Calculated properties

PBEsol gives Zn diffusion in bulk fcc Al (remark: the same calculation in r2SCAN missed its lab check) an energy difference between substitutional Zn and the most stable state of Zn there of 0.00 eV and an excess energy of the Zn_Al–V_Al defect complex over the most favorable Zn state there of 0.73 eV.
r2SCAN predicts that diffusion of Zn through the fcc Cu lattice (remark: this method missed its lab check) has an energy difference between substitutional Zn and the most stable state of Zn there of 0.00 eV and an excess energy of the Zn_Cu–V_Cu defect complex over the most favorable Zn state there of 1.09 eV.